DFT results

Q: What does HSE06-D3(BJ)//r²SCAN+rVV10 give for the reaction Sn* + 4 F* + HNMe2(g) → Sn vacancy + SnF3(NMe2)(g) + HF(g) at a top Sn atom (originally bonded to 6 F) on SnF4(001) surface (1.65 nm^2 surface supercell) (remark: r2SCAN+rVV10 missed its lab check on which materials etch)?
A: The total reaction energy per atom removed is 4.29 eV.

Q: What does LAK on r²SCAN geometries give for InGaZnO4 (R3m) doped with scandium to 7.7×10²⁰ atoms/cm³ (6.25% of the indium sites) (ordered uncharged dopants in a crystal with separate gallium and zinc layers, r2SCAN-optimized lattice of the undoped material, spin-orbit effects ignored) (remark: not checked against measurements)?
A: The conduction band velocity normalized to the undoped band's at the level one electron per dopant would reach (corrected for the dopant array's band folding) is 1, the Bloch spectral weight of the unfolded CB where EF would lie if each dopant donated one electron is 98 %, the Sc-projected weight of the conduction band at the EF expected for one electron per dopant is 0.4 % and the contribution of the replaced host atom to the conduction band before doping, at the Fermi level for one electron per dopant is 1.8 %.

Task: estimate the RPBE//rev-vdW-DF2 result for an adlayer of Cp on Si-terminated hexagonal MoSi2(10-11) (cell cross-section 1.07 nm^2) (remark: not checked against measurements).
Answer: adsorbate formation energy averaged over the layer, 0.9 nm⁻², with chemical potentials set by CH4(g) and H2(g) 6.74 eV, adsorbate formation energy averaged over the layer, 1.9 nm⁻², with chemical potentials set by CH4(g) and H2(g) 6.86 eV, adsorbate formation energy averaged over the layer, 2.8 nm⁻², with chemical potentials set by CH4(g) and H2(g) 7.26 eV, adsorbate formation energy averaged over the layer, 3.7 nm⁻², with chemical potentials set by CH4(g) and H2(g) 7.28 eV and adsorbate formation energy averaged over the layer, 5.6 nm⁻², with chemical potentials set by CH4(g) and H2(g) 8.08 eV

Q: What does r²SCAN+rVV10 give for the reaction Si-O + NH3 → Si-NH2 + H-O of one molecule with one Si-O bond in SiOₓ glass (x = 1.75, simulated as Si40O70) (mean value for 3 representative bonds) (remark: barely checked against measurements; the glass is a bond-switching model; probably about 0.2 eV too low, to judge by coupled cluster on molecules; at some sites the attacked bond doesn't fully break)?
A: The relative TS energy ΔETS (w.r.t. the gas-phase reactant and guest-free glass) is 1.86 eV.

Q: What does transition-state theory on r²SCAN+rVV10 (no better than guessing on published processes) give for the initial uptake of tricarbonyl(1,3-cyclohexadiene)ruthenium with no inhibitor on bare Pt(111) as against amorphous SiO2 with 4.1 × 10¹⁴ OH/cm² (precursor pressure at the surface 10 Pa) (remark: this method missed its lab check on sticking probabilities; first steps on ideal surfaces, not a film's selectivity; one patch of a glass that a learned potential made; the limits are for a further step that takes 1 s or no time; the slab has a lower form; this approach missed its lab check on selectivity; uptake on Pt(111) may be too high; uptake on SiO2 may be too low)?
A: The lower limit of log_10[R_uptake(Pt(111))/R_uptake(SiO2)] at 150 °C is 4.6, the lower limit of log_10[R_uptake(Pt(111))/R_uptake(SiO2)] at 250 °C is 4.8, the lower limit of log_10[R_uptake(Pt(111))/R_uptake(SiO2)] at 350 °C is 4.9, the maximum log10 ratio of uptake rates, Pt(111) over SiO2, at 150 °C (upper bound) is 12.4, the maximum log10 ratio of uptake rates, Pt(111) over SiO2, at 250 °C (upper bound) is 13.5 and the maximum log10 ratio of uptake rates, Pt(111) over SiO2, at 350 °C (upper bound) is 12.0.

Q: What does LAK give for F-for-O substitution in the TiN(001)/a-HfO2/TiN(001) stack (excess O: 5.2 nm⁻²) (site coordinated to 1 Hf and 1 Ti, 1.9 Å from the electrode's surface plane at interface 1, 8.6×10¹³ cm⁻²) (remark: one site in one model)?
A: The defect-to-electrode electron transfer (Bader charge analysis) is 0.28 and the net atomic charge of F from Bader analysis is -0.77 e.

Q: What does r²SCAN+rVV10 give for a freestanding HfO2 membrane with (-111) faces and 6 cation layers, derived from the monoclinic P21/c polymorph (bare, doped with 1 Si for Hf per 44 Å² cell, dopants in the outermost cation layer) (remark: not checked against measurements)?
A: The energy to dissolve Si, consuming low cristobalite and producing monoclinic HfO2 is 1.028 eV per Si and the change in the vacuum level difference across the slab relative to the undoped slab (surface closer to the dopants minus surface farther away) is 0.76 eV.

Task: estimate the LAK on r²SCAN geometries result for a Zn atom (bonded to 4 O at 1.89 to 2.05 Å) in amorphous oxide of In and Zn in the atomic ratio 1:3 (pristine structure from quench run 4) (remark: such values missed their lab check; a learned potential made the glass).
Answer: nuclear quadrupole coupling constant C_Q of ⁶⁷Zn 24.1 MHz

Q: What does HSE06 on r²SCAN geometries give for an ordered alloy with C on 1 of 8 Si sites in Si [Fd-3m, #227] (neutral Si7C supercell, space group P-43m, (111)[11-2] shear, all other stress components relaxed) (remark: on a coarse k-mesh that may miss the band edges)?
A: The bandgap between the highest occupied and lowest unoccupied states at the maximum of the r2SCAN stress–strain curve (zero if the guest species contributes free carriers) is 0.00 eV.

Q: What does HSE06 ΔSCF on r²SCAN+rVV10 geometries give for a Hf atom (bonded to 4 I) of gaseous hafnium tetraiodide (HfI4) (isolated gas-phase molecule) (remark: its lab check passed, but lacked some of these elements; less sure for a transition metal in a compound)?
A: The XPS chemical shift of Hf 4f7/2 vs. Hf bonded to 4 Cl in HfCl4(g) is -0.93 eV.

Q: What does HSE06 ΔSCF on r²SCAN geometries give for an In atom (with a share of the trapped electrons; neighbours O at 2.16, 2.34 and 2.46 Å; nearest metal Zn at 2.99 Å; 2.49 Å from the defect) at interstitial H (charge -1; as a hydroxyl; nearest metals Ga at 2.4 Å, In at 2.5 Å, In at 2.6 Å, In at 2.8 Å and Ga at 3.0 Å) in InGaZnO4 in a low-density amorphous state at 4.75 g/cm³ (remark: not checked against measurements; a learned potential made the glass; it may ionize in a larger cell; metals trap two of the electrons, and in HSE06 such forms are almost never as stable as charge +1; without the cell's charged background, about 0.2 eV higher per unit of positive charge)?
A: The In 3d core-level shift (CLS) from the mean In binding energy in the pristine film is -1.12 eV.

Task: estimate the HSE06-D3(BJ)//r²SCAN+rVV10 result for the etch step (*O)SiF3 + CH2F2(g) → *OCH2F + SiF4(g) (CH2F2 breaking the last Si-O back bond; once the site has reacted with 2 HF) on amorphous SiO2 surface with a coverage of 4.1 OH/nm² (reacting Si initially has nearest neighbors F at 1.56, 1.57 and 1.57 Å and O at 1.60 Å and loses its bond to the one at 1.60 Å, 1.45 nm² cell) (remark: one patch of a glass that a learned potential made; one site of one small amorphous model; the surface is metastable, as it has a lower form).
Answer: calculated HOMO–LUMO gap of the thin slab before the step, including surface states 7.52 eV, highest occupied orbital energy of the initial slab on the absolute vacuum scale -9.15 eV, vacuum-aligned LUMO level of the starting slab -1.62 eV, calculated thin-slab energy gap at the reaction saddle point, taking surface states into account 3.95 eV, calculated thin-slab band gap including surface states after the reaction step and removal of any gaseous product 7.31 eV and vacuum-aligned highest occupied level of the product slab, free of gaseous products -8.73 eV